First-principles data

According to scalar-relativistic ωB97M-V, the indium–platinum neutral-atom pair in isolation (lowest-energy electronic solution found, head-on encounter, energy as ECM) (remark: not checked against measurements; lacks spin-orbit coupling, which matters here) has a closest-approach distance at 1 eV of 1.947 Å, a closest-approach distance at 3 eV of 1.875 Å, a closest-approach distance at 10 eV of 1.722 Å, a closest-approach distance at 30 eV of 1.520 Å, a closest-approach distance at 100 eV of 1.255 Å and a closest-approach distance at 300 eV of 1.003 Å. At the ωB97M-V//ωB97X-D3(BJ) level, gaseous ScBr⁻ (anion of: scandium monobromide) shows a GS spin multiplicity of 2. According to optB88-vdW//rev-vdW-DF2, the reaction cyclo[CH2CH2CH2CH2CH2CH]* → cyclo[CH2CH2CH2CH2CHCH]* + H* on Si-terminated hexagonal MoSi2(10-11) (remark: not checked against measurements) has a reaction energy at infinite separation of the adsorbed species of -0.08 eV. At the rev-vdW-DF2//r²SCAN+rVV10 level, the GaN(0001) surface precovered with 3/4 ML OH and 1/4 ML H2O atop Ga, with 5.7 HCl per nm² then adsorbed (1.05 nm² surface cell) (remark: a rebuilt layer, which a real surface needn't reach; the polar slab has an unscreened field; the starting surface has a lower form) shows a change in the vacuum level from the unmodified surface, with potentials aligned deep in the slab of 0.67 eV.